Compound; Space group; Functional; Intrinsic thermopower at 900 K [uV/K]
Ca2In2O5; Ima2, orthorhombic; r2SCAN + spin-orbit coupling; -355